AuBiO2 (P21/m), (010) surface, 10.9 Å film | DFT (r2SCAN) | ⟨d_NN⟩ 2.043 Å | film thickness (nucleus to nucleus) 8.988 Å | shortest interatomic contact 1.991 Å
(100)-oriented Hf3RhCo2 surface (Cmmm), film thickness 6.7 Å | DFT (r2SCAN) | ⟨d_NN⟩ 2.635 Å | film thickness (nucleus to nucleus) 4.654 Å | shortest interatomic contact 2.543 Å
CoCuAl5 (R3m), (11-20) surface, 7.0 Å film | DFT (r2SCAN) | ⟨d_NN⟩ 2.484 Å | film thickness (nucleus to nucleus) 5.635 Å | shortest interatomic contact 2.357 Å
LaZnGa3, (100) film, about 9 Å thick, with Tl for the outermost Ga | DFT-PBEsol | ⟨d_NN⟩ 2.697 Å | z_max − z_min of the atomic positions 7.789 Å | separation between a replacement atom and the closest atom in the rest of the thin film 2.717 Å
(110)-oriented Ti8Ta surface (I4/mmm), film thickness 6.1 Å | DFT (r2SCAN) | ⟨d_NN⟩ 2.779 Å | film thickness (nucleus to nucleus) 3.805 Å | shortest interatomic contact 2.773 Å
TiSnPtS6 (Cm), 2D sheet, layer count 2 | r²SCAN+rVV10 | ⟨d_NN⟩ 2.417 Å | z_max − z_min of the atomic positions 8.767 Å | average layer spacing d_avg 5.832 Å
(100)-oriented Cu2AlBS4 surface (I-4), film thickness 10.1 Å | hybrid DFT (HSE06) | ⟨d_NN⟩ 2.033 Å | film thickness (nucleus to nucleus) 10.46 Å | shortest interatomic contact 1.789 Å
(101)-oriented Sr4SnP surface (P4/mmm), film thickness 4.4 Å | DFT (r2SCAN) | ⟨d_NN⟩ 3.267 Å | film thickness (nucleus to nucleus) 2.456 Å | shortest interatomic contact 3.202 Å